Calculated properties

ScBiSb2Se2Te4 in Pm, +0.5% biaxial strain in the (010) plane by PET-MAD-S 1.6+D3(BJ) (machine-learned potential) => lowest optical phonon at the zone centre (negative if imaginary) 35.75 cm⁻¹
Ti3Mo2Rh in No. 123 by PBEsol => lowest optical phonon at the zone centre (negative if imaginary) 82.02 cm⁻¹, resistivity from phonons at 300 K (in the basal plane) 17.06 μΩ cm, resistivity from phonons at 300 K (along c) 35.95 μΩ cm, electron-phonon coupling constant λ 0.601, electrons' mean free path at 300 K 3.978 nm